{"formula": "AgCoS2O8", "sg": "P-1", "xc": "r2SCAN+U", "V_zz(S) [×10²¹ V/m²]": -2.89, "S quadrupolar asymmetry parameter η_Q": 0.27, "unsigned quadrupole coupling constant (QCC) of S [MHz]": 4.86, "S NQR frequency ν_NQR (highest line) [MHz]": 2.46}